Formula & Symmetry & Method & Result \\
\hline
MgGeS3 & Pnma & MACE-MPA-0 (machine-learned potential) & shear modulus (Hill average) 21.78 GPa; Young's modulus (Hill average) 57.74 GPa; Poisson's ratio (Hill average) 0.325; longitudinal speed of sound in a polycrystal 4.953 km/s; transverse speed of sound in a polycrystal 2.520 km/s; elastic Debye temperature 316.8 K \\
Pt2PdFe9 & No. 123 & EAM (force field) & shear modulus (Hill average) 33.04 GPa; Young's modulus (Hill average) 92.36 GPa; elastic constant C11 177.1 GPa; elastic constant C12 136.6 GPa; elastic constant C13 148.2 GPa; elastic constant C33 148.3 GPa \\